{"compound": "polar orthorhombic (space group No. 29) HfO2 co-substituted with Al (6.25% of cation sites) and Sc (6.25% of cation sites) plus compensating O-site vacancies (3.12% of O sites)", "system": "zero stress, one Hf28Al2Sc2O62 special quasirandom structure (SQS)", "method": "GGA-PBEsol", "mean strain-clamped static permittivity, electronic plus ionic": 35.9, "low-frequency dielectric constant along [100], the long axis, at constant strain": 20.8, "ε_22^S (static)": 32.0, "static dielectric constant along the polar c axis at fixed strain": 54.7}
{"compound": "the gas-phase reaction CaCp2 + H2O → CaCp(OH) + CpH", "method": "PBE0-D3(BJ)", "remark": "not checked against measurements", "ΔH(298 K) of reaction [kJ/mol]": 67.5, "reaction entropy at 298 K and 1 bar [J/(mol K)]": 24}
{"compound": "gas-phase ion-pair formation e⁻ + Mn(MeCp)(CO) → Mn(MeCp)⁻ + CO⁺ + e⁻", "method": "PBE0-D3(BJ)//ωB97X-D3(BJ)", "remark": "not checked against measurements", "thermochemical threshold E_th(0 K) [eV]": 14.27}
{"compound": "the gas-phase reaction Zr(NHiPr)(NMe2)3 → ZrH(NMe2)3 + HN=CMe2", "method": "PBE0-D3(BJ)", "remark": "not checked against measurements; the saddle lies below the separated products", "one-step activation enthalpy at 298 K [kJ/mol]": 145.8, "single-step entropy of the transition state relative to the reactants at 298 K and 1 bar [J/(mol K)]": -16}
{"compound": "zincblende GeSi", "system": "B interstitial, ordered structure, +1 charge state, defect concentration 1×10²⁰ cm⁻³, electron-phonon scattering neglected", "method": "PBEsol (partly with r2SCAN force constants) + T-matrix and Boltzmann transport", "remark": "the same calculation in r2SCAN missed its lab check on dopants that give free carriers; from a small supercell, whose images affect the defect strongly; the real, disordered material conducts heat much less well", "κ_L (300 K, massless defect, IFC perturbation only) [W/m-K]": 71.4}
{"compound": "an isolated pair of neutral Ti and Br atoms", "system": "lowest electronic state found, head-on collision, by centre-of-mass energy", "method": "scalar-relativistic r2SCAN", "remark": "not checked against measurements", "distance of closest approach r_0 at E = 300 eV [Å]": 0.794, "distance of closest approach r_0 at E = 1000 eV [Å]": 0.546, "distance of closest approach r_0 at E = 3000 eV [Å]": 0.3807}
{"compound": "atomic H adsorbed on bare anatase TiO2(001)", "system": "coverage of 0.78 nm⁻²", "method": "r2SCAN+rVV10", "remark": "a self-trapped state could be lower; the gap nearly closes, so it's sensitive to the cell and method; the real surface's reconstruction is left out", "substrate deformation energy E_def,sub [eV]": 1.52, "adsorbate-slab interaction energy, excluding deformation energies [eV]": -4.40, "non-local dispersion part of the adsorption energy [eV]": -0.04, "zero-point vibrational energy difference upon adsorption [eV]": 0.32, "ω_max of the adsorbate (harmonic) [cm⁻¹]": 3556}
{"compound": "bare W(110)", "system": "reaction HfCp(NMe2)3 → C11H22HfN3* + H* (by C-H scission; HfCp(NMe2)3 = (cyclopentadienyl)tris(dimethylamido)hafnium) at a full inhibitor layer of isopropanol (bound by iPrOH → C3H7O* + ½ H2; 4.0 per nm²), less one molecule per cell,, 1.48 nm² cell, gas at 10 Pa", "method": "transition-state theory on optB88-vdW//r2SCAN+rVV10", "remark": "not checked against measurements; a structure isn't fully relaxed; an unconfirmed saddle; with estimated vibrations", "common logarithm of the rate coefficient for the reverse process (per second) at 250 °C": 7.9}
{"compound": "SiHCl3 adsorbed on Si-terminated IrSi(011) (axes b < a < c)", "method": "detailed balance with unit sticking on r2SCAN+rVV10//rev-vdW-DF2", "remark": "the same calculation in rev-vdW-DF2 missed its lab check on binding energies", "log10 of the desorption rate constant in s⁻¹ at 200 °C": 10.6, "log10 of the desorption rate constant in s⁻¹ at 300 °C": 11.4, "log10 of the desorption rate constant in s⁻¹ at 400 °C": 12.0}
{"compound": "MoO(OH) adsorbed on Si-terminated Mo5Si3(110)", "method": "rev-vdW-DF2", "remark": "this method missed its lab check", "formation energy with Mo(s), H2O(g) and H2(g) as reference states [eV]": -0.98}
{"compound": "CaAu5", "space_group": "F-43m", "system": "crystal structure from r2SCAN", "method": "r2SCAN + Boltzmann transport with a constant relaxation time", "remark": "this method missed its lab check on Hall coefficients for a constant mean free path", "weak-field ordinary Hall coefficient at 295 K [×10⁻¹⁰ m³/C]": -4.86}
{"compound": "short-circuited Ti(0001)/Hf0.5Zr0.5O2(111)/Ti(0001) capacitor with a polar Pca2_1 film", "system": "d = 6 cation planes, ordered cation sublattice, hcp Ti strained to be commensurate with the film, one domain, abrupt junctions, P referred to the cubic fluorite parent phase", "method": "LDA on r2SCAN+rVV10 geometries", "remark": "the same calculation in HSE06 missed its lab check; the electrode is strained by up to 7.9%; an electrode reconstructed", "electron injection barrier at the electrode from which the polarization points away [eV]": 0.81, "E_C − E_F at the interface that the polarisation points towards [eV]": 0.91, "Φ_p (P pointing away from the interface) [eV]": 3.14, "Schottky barrier for holes Φ_Bp (P toward the contact) [eV]": 3.04}
{"compound": "Co/1T-ZrS2 monolayer with one upper-face S monovacancy (one Co atom, no substrate)", "method": "rev-vdW-DF2 on r2SCAN+rVV10 geometries", "remark": "the same calculation in r2SCAN+rVV10 missed its lab check", "binding energy at the most stable site, relative to the free atom (positive = bound) [eV]": 5.00, "transition-state energy relative to the isolated atom, for passage through the sheet [eV]": -2.61, "relative energy of the deepest site (zero: adatom on pristine sheet) [eV]": -0.96, "transition-state energy for passing through the sheet, relative to an adatom on the pristine sheet [eV]": 1.43}
{"compound": "clean Mo(110) compared with amorphous SiO2 with an OH density of 4.1 nm⁻²", "system": "initial uptake of Mo(CO)6 after the inhibitor pivalic acid (100 Pa; a full layer wherever it stays), precursor pressure at the surface 10 Pa", "method": "transition-state theory on r2SCAN+rVV10 (no better than guessing on published processes)", "remark": "this method missed its lab check on sticking probabilities; first steps on ideal surfaces, not a film's selectivity; one patch of a glass that a learned potential made; the slab has a lower form; this approach missed its lab check on selectivity; uptake on Mo(110) is rough", "log10 of the Mo(110)/SiO2 uptake rate ratio at 250 °C": -7.5}
{"compound": "C/Ru(0001) (hcp Ru) at 7.9 C atoms/nm² after random deposition and annealing", "system": "averaged over 2 independent structures, in-plane cell area 101 Å²", "method": "r²SCAN", "d_Ru-C (mean, added atom–substrate bonds) [Å]": 1.94}
{"compound": "appearance of Br⁺ from gaseous RhBr(CO)3 under electron impact (co-products: Rh(CO)3 + 2 e⁻)", "method": "PBE0-D3(BJ)//ωB97X-D3(BJ)", "remark": "not checked against measurements", "thermochemical threshold E_th(0 K) [eV]": 14.93}